## CdSiO<sub>3</sub> [Ibam]
PBEsol results
remark: without LO-TO splitting
maximum zone-center phonon frequency (no LO-TO splitting): 971 1/cm

## Pt<sub>6</sub>SiGe<sub>3</sub> [C2/m]
r²SCAN-L results
remark: doubtful: it includes the strain energy of another functional's geometry
ΔE<sub>f</sub>: -0.4 eV atom⁻¹

## Na<sub>2</sub>PdH<sub>4</sub> [I4/mmm]
HSE12s results
calculated E<sub>gap</sub>: 3.6 eV

## Ti<sub>3</sub>ReNi<sub>2</sub> [P4/mmm]
optB88-vdW results
mean density of states in a window of roughly ±0.4 eV centred on E<sub>F</sub>: 1.039 states/eV per atom

## ZrAs<sub>2</sub>O<sub>6</sub>F<sub>2</sub> [P-3m1], at 2 GPa
GW (G0W0 from HSE06) results
calculated E<sub>gap</sub>: 7.2 eV

## Ga2Si2O7 [C2/m]
r2SCAN results
conduction-band effective mass: 0.40 m_0

## Pb<sub>2</sub>CdSn<sub>2</sub>S<sub>5</sub> [R-3m]
PBEsol results
min. optical phonon freq. at Γ (imag. as negative): 38.52 1/cm

## GeGaSbSe [P3m1]
BEEF-vdW results
C<sub>33</sub>: 9.43 GPa
C<sub>44</sub>: 4.97 GPa
VRH Poisson's ratio: 0.202